First-principles data

HISS run on Ag-Cu compound AgCu5 in Amm2, No. 38 finished: mean density of states in a window of roughly ±0.2 eV centred on EF = 0.228 states/eV per atom
HSE06 run on Ir-Ni-Zn compound IrNi5Zn6 in Cmmm, No. 65, (010) face, 12.2 Å thick finished: mean density of states in a window of roughly ±0.2 eV centred on EF = 0.325 states/eV per atom
r2SCAN+SOC run on Rh5Zn4Si (rhodium zinc silicide) in P4/mmm, No. 123 finished: mean density of states in a window of roughly ±0.2 eV centred on EF = 0.365 states/eV per atom
HSE06 run on Sc2HfPd3Ge3 (scandium hafnium palladium germanide) in Amm2, No. 38, (010) face, 5.8 Å thick finished: mean density of states in a window of roughly ±0.2 eV centred on EF = 0.454 states/eV per atom
PBEsol run on LaNiGe2 (lanthanum nickel germanide) in Pnma, No. 62, (001) face, 15.7 Å thick finished: mean density of states in a window of roughly ±0.2 eV centred on EF = 0.547 states/eV per atom
r2SCAN run on Ni4Si (nickel silicide) in I4/m, No. 87 finished: mean density of states in a window of roughly ±0.2 eV centred on EF = 1.101 states/eV per atom
PBEsol run on Fe4B3 (iron boride) in C2/c, No. 15, (001) face, 3.7 Å thick finished: mean density of states in a window of roughly ±0.2 eV centred on EF = 0.840 states/eV per atom, spin polarization near EF = -37.05 %, maximum local spin moment = 2.223 Bohr magnetons
LDA run on V-Pt compound VPt7 in I4/mmm, No. 139, (100) face, 7.8 Å thick finished: mean density of states in a window of roughly ±0.2 eV centred on EF = 1.130 states/eV per atom, spin polarization near EF = 15.04 %, maximum local spin moment = 0.977 Bohr magnetons
LDA run on Ti3Nb2C4 (titanium niobium carbide) in C2/m, No. 12, (001) face, 19.6 Å thick finished: mean density of states in a window of roughly ±0.2 eV centred on EF = 0.495 states/eV per atom
PBEsol run on NaCrF6 (sodium chromium fluoride) in Fm-3m, No. 225, (001) face, 12.2 Å thick finished: mean density of states in a window of roughly ±0.2 eV centred on EF = 0.966 states/eV per atom, spin polarization near EF = 100 %, maximum local spin moment = 0.927 Bohr magnetons
PBEsol run on GaTa4GeC2 in P-6m2, No. 187 finished: mean density of states in a window of roughly ±0.2 eV centred on EF = 0.369 states/eV per atom, modulus of rigidity (Hill average) = 107.3 GPa, polycrystalline Young's modulus (Hill) = 275.9 GPa, elastic tensor component C11 = 320.8 GPa, elastic tensor component C12 = 142.2 GPa, elastic tensor component C13 = 177.2 GPa
HSE06 run on PtNi2Si3 in R3m, (11-20) surface, 3.7 Å film finished: mean density of states in a window of roughly ±0.2 eV centred on EF = 0.468 states/eV per atom
r2SCAN+D3(BJ) run on Mg-Sc-Cu compound MgScCu2 in Fm-3m, No. 225, (110) face, 4.5 Å thick finished: mean density of states in a window of roughly ±0.2 eV centred on EF = 1.014 states/eV per atom
AM05 run on Mn2ZrGe2 (manganese zirconium germanide), (100)-oriented slab, about 8 Å thick, orientation given in the ordered crystal's axes, with nickel in place of the outermost manganese finished: mean density of states in a window of roughly ±0.2 eV centred on EF = 0.996 states/eV per atom, spin polarization near EF = -0.82 %, maximum local spin moment = 1.972 Bohr magnetons
PBEsol run on PtFeO2 (platinum iron oxide) in R-3m, No. 166, (11-20) face, 5.6 Å thick finished: mean density of states in a window of roughly ±0.2 eV centred on EF = 0.688 states/eV per atom, spin polarization near EF = -27.19 %, maximum local spin moment = 2.863 Bohr magnetons
PBEsol run on Nb-Sn compound Nb2Sn in I4/mmm, No. 139 finished: mean density of states in a window of roughly ±0.2 eV centred on EF = 0.502 states/eV per atom, average band velocity magnitude at EF = 4.465 10⁵ m/s, modulus of rigidity (Hill average) = 85.40 GPa, polycrystalline Young's modulus (Hill) = 218.7 GPa, elastic tensor component C11 = 249.5 GPa, elastic tensor component C12 = 129.2 GPa
r2SCAN run on Pt-Au-Ag compound PtAuAg2 in C2/m, No. 12, (010) face, 4.2 Å thick (remark: doubtful) finished: mean density of states in a window of roughly ±0.2 eV centred on EF = 0.474 states/eV per atom
HSE12s run on SrZn2 in P63/mmc, (10-10) surface, 5.0 Å film (remark: doubtful) finished: mean density of states in a window of roughly ±0.2 eV centred on EF = 0.437 states/eV per atom
r2SCAN run on CoAuCu4Sn6 in C2/m, (100) surface, 18.7 Å film finished: mean density of states in a window of roughly ±0.2 eV centred on EF = 0.467 states/eV per atom
HISS run on Y-Pd-Sn compound YPd2Sn in P6_3/mmc, No. 194, (10-10) face, 11.8 Å thick finished: mean density of states in a window of roughly ±0.2 eV centred on EF = 0.365 states/eV per atom
LDA run on Mg-Ni-In compound MgNiIn in Pnma, No. 62, (100) face, 4.3 Å thick (remark: doubtful) finished: mean density of states in a window of roughly ±0.2 eV centred on EF = 0.756 states/eV per atom
HSE03 run on Mn-Ir-Al compound MnIr2Al4, (0001)-oriented slab, thickness t ≈ 13 Å (ordered-cell indices) finished: mean density of states in a window of roughly ±0.2 eV centred on EF = 0.331 states/eV per atom, spin polarization near EF = -44.11 %, maximum local spin moment = 3.861 Bohr magnetons
HSE06 run on Ti-Ni-Zn compound Ti4NiZn in P4/mmm, No. 123, (101) face, 11.4 Å thick finished: mean density of states in a window of roughly ±0.2 eV centred on EF = 0.544 states/eV per atom
PBEsol run on Zr2VSi2 (zirconium vanadium silicide) in P4/mbm, No. 127, (100) face, 6.6 Å thick finished: mean density of states in a window of roughly ±0.2 eV centred on EF = 0.802 states/eV per atom, spin polarization near EF = -3.05 %, maximum local spin moment = 1.598 Bohr magnetons